Calculated properties

## low-cristobalite SiO<sub>2</sub>(101) (single-silanol coverage: 4.9 nm⁻²), band of the Si-O stretch of OH bonded to Si (mixed with the bend of OH bonded to Si; motion of the slab's own bonds; the higher in wavenumber of 2 such; one mode per cell) at the reacting site after the step O-SiMe3* + MoO2Cl2 → O-MoO2Cl* + SiMe3Cl (earlier: SiMe3(NMe2) binds at O-H and loses NMe2 as HNMe2), 1.6 nm² supercell
rev-vdW-DF2 results
remark: not checked against measurements; the product may have lower forms
infrared intensity (per cell, field normal to the surface): 1.7 km/mol